{"compound": "P42/nmc-phase ZrO2 with 3.12% Ca cation substitution, charge-compensated by vacancies on 1.56% of O sites, plus uncompensated vacancies on another 1.56% of O sites", "system": "stress-free, one quasi-random Zr31CaO62 cell", "method": "r2SCAN+rVV10", "theoretical density [g/cm³]": 5.968, "effective frequency of the polar phonons [1/cm]": 213}
{"compound": "gas-phase reaction TaF(OH)4 → Ta(OH)4 + F", "method": "a collision-limit estimate on ωB97M(2)//PBE0-D3(BJ)", "remark": "not checked against measurements", "upper limit of log10 k∞ (k∞ in s⁻¹) at 200 °C": -47.9, "upper limit of log10 k∞ (k∞ in s⁻¹) at 300 °C": -36.4, "upper limit of log10 k∞ (k∞ in s⁻¹) at 400 °C": -28.2}
{"compound": "the gas-phase ion-pair formation e⁻ + Me2SO → CH3SO⁻ + CH3⁺ + e⁻", "system": "parent molecule: dimethyl sulfoxide", "method": "CCSD(T)//ωB97X-D3(BJ)", "remark": "not checked against measurements", "thermochemical reaction threshold ΔE(0 K) [eV]": 11.02}
{"compound": "gas-phase dissociative electron attachment e⁻ + ZrCl2(OMe) → ZrCl(OMe) + Cl⁻", "method": "CCSD(T)//ωB97X-D3(BJ)", "remark": "not checked against measurements; a ground state's spin is unsure", "thermochemical reaction threshold ΔE(0 K) [eV]": 1.88}
{"compound": "Ru2Al3", "space_group": "I4/mmm", "system": "N migration by the interstitial mechanism, in the fastest direction, within the (001) plane, under 1 bar of N2, as if the solution stayed dilute and no compound formed", "method": "r2SCAN+rVV10 + harmonic transition-state theory on rescaled r2SCAN geometries and vibrations", "remark": "not checked against measurements; reaching this path from the most stable site may cost more", "base-10 logarithm of the permeability in atoms per meter per second at 100 °C": -4.9, "base-10 logarithm of the permeability in atoms per meter per second at 400 °C": 5.2, "base-10 logarithm of the permeability in atoms per meter per second at 800 °C": 9.9}
{"compound": "SiO2 on biaxially strained Si0.75Ge0.25(001) (in-plane lattice constant of Si)", "system": "Si dangling bond (backed by two Si and one Ge, a model of the Pb1 centre) near the interface, 1.0 Å into the Si0.75Ge0.25 from interface 1, total charge 0, reaction: Si• + H2O → Si-OH + H", "method": "r2SCAN+rVV10", "remark": "one path at one site in one model; the released atom ends up bonded, not free; an end point may not be fully relaxed; not checked against measurements", "ΔEIS vs. DB⁰ + H2O(g) [eV]": -0.52, "transition-state energy, ETS, with the bare neutral dangling bond and H2O in the gas phase as the energy zero [eV]": 1.39, "ΔEFS vs. DB⁰ + H2O(g) [eV]": -0.49}
{"compound": "SiBr3Cl adsorbed on the Si-terminated TaSi2(10-12) surface", "method": "rev-vdW-DF2", "r(Cl–Si) within the adsorbate [Å]": 2.04, "maximum Si-Br bond length within the adsorbate [Å]": 2.22}
{"compound": "cubic Al3Sc", "space_group": "Pm-3m, cubic", "system": "slip by 1/6[11-2] on the (111) plane, between atomic planes 2.29 Å apart, under 3% compressive strain along the plane's normal, counting the work against that constant stress", "method": "r²SCAN", "magnitude of the slip displacement vector [Å]": 1.668}